Calculated properties

amorphous Sb38Ge13Se49 was studied in r2SCAN with HSE06's shift (remark: a learned potential made the glass; this method failed a lab check: Tauc gap, between like materials), where its theoretical Tauc gap equals 0.875 eV.
Zr19.2Hf10.4Al6.9Sr1.9O41.9N19.7 glass was studied in r2SCAN with HSE06's shift (remark: a learned potential made the glass), where its theoretical Tauc gap equals 3.54 eV and its refractive index at 633 nm equals 2.313.
Within r2SCAN with HSE06's shift, GeSiTeSe glass (atomic ratio Ge:Si:Te:Se = 40:21:21:18) (remark: a learned potential made the glass; this method failed a lab check: Tauc gap, between like materials) is found to have a theoretical Tauc gap of 0.652 eV.
Within r2SCAN with HSE06's shift, amorphous Y37Al36Hf27 oxide (remark: a learned potential made the glass) is found to have a theoretical Tauc gap of 5.75 eV and a refractive index at 633 nm of 1.904.
Within r2SCAN with HSE06's shift, amorphous Si78Al22 oxynitride with 64% N (remark: a learned potential made the glass) is found to have a theoretical Tauc gap of 5.05 eV and a refractive index at 633 nm of 1.869.
Within r2SCAN with HSE06's shift, amorphous Ge25Sb17Se44Te14 (remark: a learned potential made the glass; this method failed a lab check: Tauc gap, between like materials) is found to have a theoretical Tauc gap of 1.09 eV.
amorphous Si54Ba39Mg7 oxide was studied in r2SCAN with HSE06's shift (remark: a learned potential made the glass), where its theoretical Tauc gap equals 6.03 eV and its refractive index at 633 nm equals 1.656.
Within r2SCAN with HSE06's shift, La19Al8.9Zr6.2Sc4.7O61.2 glass (remark: a learned potential made the glass) is found to have a theoretical Tauc gap of 5.38 eV and a refractive index at 633 nm of 2.015.
Hf30.3Nb2.6O67.1 glass was studied in r2SCAN with HSE06's shift (remark: a learned potential made the glass), where its theoretical Tauc gap equals 4.72 eV and its refractive index at 633 nm equals 2.113.
amorphous Hf31Nb25W23Zr21 oxide was studied in r2SCAN with HSE06's shift (remark: a learned potential made the glass), where its theoretical Tauc gap equals 4.10 eV and its refractive index at 633 nm equals 2.060.
Sn26Hf7.3O66.7 glass was studied in r2SCAN with HSE06's shift (remark: a learned potential made the glass), where its theoretical Tauc gap equals 2.84 eV and its refractive index at 633 nm equals 2.059.
Hf27.6Y6.9O65.5 glass was studied in r2SCAN with HSE06's shift (remark: a learned potential made the glass), where its theoretical Tauc gap equals 5.52 eV and its refractive index at 633 nm equals 2.067.
Within r2SCAN with HSE06's shift, amorphous Al62P25Na13 oxide (remark: a learned potential made the glass) is found to have a theoretical Tauc gap of 6.25 eV and a refractive index at 633 nm of 1.563.
Within r2SCAN with HSE06's shift, Ti28Ta2.6Hf2.3O67.1 glass (remark: a learned potential made the glass) is found to have a theoretical Tauc gap of 4.01 eV and a refractive index at 633 nm of 2.370.
Hf24.4Al5.8Si4.1O65.7 glass was studied in r2SCAN with HSE06's shift (remark: a learned potential made the glass), where its theoretical Tauc gap equals 5.70 eV and its refractive index at 633 nm equals 1.972.
Hf22.7La12.8O64.5 glass was studied in r2SCAN with HSE06's shift (remark: a learned potential made the glass), where its theoretical Tauc gap equals 5.44 eV and its refractive index at 633 nm equals 2.078.